{"compound": "non-crystalline InGaZnO4", "system": "Zn atom (bonded to 5 O; 2.60 Å from the defect) at interstitial H (charge +1; as a hydroxyl; nearest metals Ga at 2.3 Å, Ga at 2.4 Å, Zn at 2.6 Å, Zn at 2.6 Å and Ga at 2.9 Å)", "method": "HSE06 on r2SCAN geometries", "remark": "such values missed their lab check; a learned potential made the glass", "quadrupole coupling C_Q of ⁶⁷Zn [MHz]": -30.3}